Computed values

1. α-cristobalite SiO2(101) with 4.9 single silanols per nm², band of the skeletal bend at CH bonded to two C and Ru (mixed with the antisymmetric Ru-C stretch of CH bonded to two C and Ru; the lower in wavenumber of 2 such; 2 modes per cell) at the reacting site before the step O-Ru(C5H5)* + H2O → O-Ru(OH)* + CpH (earlier: RuCp2 binds at O-H and loses Cp as CpH), 1.6 nm² cell: PBEsol (remark: not checked against measurements) out-of-plane IR intensity per cell 4.0 km/mol
2. otherwise H-covered Si(110), band of the Si-H stretch of SiH bonded to three Si (one mode per cell) beside the reacting site before the step SiH3CH3(g) → SiH2CH3* + H* (at two bonded surface atoms (bare Si and bare Si)), 1.3 nm² cell: PBEsol (remark: not checked against measurements) out-of-plane IR intensity per cell 6.2 km/mol